First-principles data

MgO, argon interstitial (Ar(i))
functional: r²SCAN
remark: the guest may have taken a host atom's site
distance between Ar and its nearest neighbor Mg in the +2 charge state: 2.30 Å